First-principles data

Compound & Symmetry & Case & Theory & Remark & Result \\
\hline
bare TiN(100) & - & O atom (bonded to H and C; donating an H bond to N) of intact adsorbed EtCOOH, coverage 0.86 per nm² & r²SCAN+rVV10 & at best metastable, as a reacted form is lower & O–H bond length 1.05 Å; O–C bond length 1.31 Å; d(H···N) of the donated H-bond 1.57 Å; z − z(top heavy atom of the adsorbate-free surface) 2.6 Å \\
wurtzite ZnO & P63mc & Au on Zn's site, charge +1 & r2SCAN meta-GGA & such values missed their lab check, which had only other elements & initial-state ΔE$_B$(Zn 2p) w.r.t. perfect crystal (avg. of 2 atoms at r = 3.0 Å from defect center, lower-valued of 2 site types at this r) 0.47 eV; initial-state Zn 2p core-level binding energy shift relative to the pristine crystal, averaged over 2 atoms at 3.0 Å from the defect center (higher value of 2 inequivalent site types at that distance) 0.65 eV; Zn 2p XPS binding energy shift from the pristine host (initial-state approximation, one atom 3.1 Å away from the defect center) 0.38 eV; initial-state Zn 2p core-level shift (CLS) in binding energy vs. pristine bulk, mean over 2 atoms 3.4 Å from the defect centre 0.43 eV; initial-state Zn 2p core-level shift (CLS) in binding energy vs. pristine bulk, mean over 2 atoms 3.5 Å from the defect centre 0.30 eV; Zn 2p XPS binding energy shift from the pristine host (initial-state approximation, one atom 5.4 Å away from the defect center) 1.34 eV \\
Mo(110) (clean surface) & - & S atom (in CH3S; bonded to C, and to 3 Mo of the surface) of reacted MeSH (split into CH3S (on Mo) and H (on Mo)), coverage 0.89 per nm² & RPBE ΔSCF on r²SCAN+rVV10 geometries & its lab check passed, but had no case like this; other products may be lower & Fermi-referenced S 2p3/2 XPS binding energy calibrated to a single measured peak 162.88 eV \\
β-Si$_3$N$_4$(0001) with surface densities of 6.0 nm⁻² OH and 6.0 nm⁻² NH, following replacement of 0.7 nm⁻² OH with Cl & - & reaction OH(surface) + 1/2 Cl2(g) → Cl(surface) + 1/2 O2(g) + 1/2 H2(g), 1.50 nm² cell & HSE06//r²SCAN+rVV10 & not checked against measurements; the starting surface has a lower form & mean ΔE$_{rxn}$ from zero up to this coverage 1.96 eV \\